Computed values

[MS-B86bl] Au3Sn2Sb, (110) film, about 13 Å thick (on the ordered crystal's own axes), with In for the outermost Sn: DOS near EF (about ±0.2 eV) = 0.360 states/eV per atom
[SCAN+rVV10] KN3 in R-3m, (11-20) surface, 6.2 Å film: ionization potential = 4.83 eV
[DFT (r2SCAN)] LaY₂Ga₆ in R3̄m: B0 = 79 GPa
[HSEsol+SOC] silver antimony sulfide in Pnma, (010) surface plane, film thickness 9.6 Å (remark: doubtful: it includes the strain energy of another functional's geometry): γ_surf = 0.24 J m⁻²
[DFT (LDA)] SrCrMn₂F₈ in Cmmm, (100) surface plane, film thickness 10.5 Å (remark: not the ground state): net magnetic moment μ = 1.17 μ_B/atom
[PBEsol+DMFT] PtNi₂ in C2/m, (010) surface plane, film thickness 3.7 Å: calculated Eg = 0.00 eV
[DFT (r2SCAN)] Sc2Zr3Zn2 in R3m, neutral Zn vacancy (next to 6 Sc, 3 Zn and 2 Zr), 28-atom cell: average nearest-neighbor outward relaxation at the defect site = -0.054 Å, maximum host-atom displacement = 0.180 Å
[DFT (r2SCAN)] Ba₂Pt₆SnGe in C2/m, Ge_Pt⁰ (site 2 of 2), 30-atom simulation cell: DOS near EF (about ±0.4 eV) = 0.376 states/eV per atom